At the PBEsol level, SnGeIn4Se8 (R3m) shows a ΔHf of -0.38 eV per atom.

At the r2SCAN+rVV10 level, Al3Ga3Sb4As2 (P3m1) (remark: doubtful: it includes the strain energy of another functional's geometry) shows a ΔHf of -0.28 eV per atom.

At the PBEsol level, Pb7S5Se2 (C2/m) shows a ΔHf of -0.55 eV per atom.

At the PBEsol level, ordered CoSe0.5S0.5 (P-3m1) shows a ΔHf of -0.28 eV per atom.